| Crystal | Space group | Method | Remark | Highest-frequency Γ mode without LO–TO splitting [cm⁻¹] |
|---|---|---|---|---|
| RuNiGe2 | P21 | PET-OMat-S (machine-learned potential) | without LO-TO splitting | 279 |
| hexagonal C2 Si1 Zr1 | No. 186 | SevenNet-l3i5 (machine-learned potential) | without LO-TO splitting | 715 |
| CoCuAl3 | P3m1 | LDA | without LO-TO splitting | 388 |
| monoclinic Ge1 Si1 Ti2 | No. 12 | PET-MAD-S 1.6 (machine-learned potential) | without LO-TO splitting | 366 |
| rhombohedral Al4 As1 P1 Sb2 | No. 160 | MACE-MPA-0 (machine-learned potential) | without LO-TO splitting | 386 |
| tetragonal Cu2 Ge2 Th1 | No. 139 | PET-MAD-S 1.6 (machine-learned potential) | without LO-TO splitting | 233 |
| monoclinic Hf2 S3 Se5 Sn2 | No. 8 | PET-OMat-S+D3(BJ) (machine-learned potential) | without LO-TO splitting | 310 |
| CsTlP2S6 | Imm2 | PBEsol | without LO-TO splitting | 636 |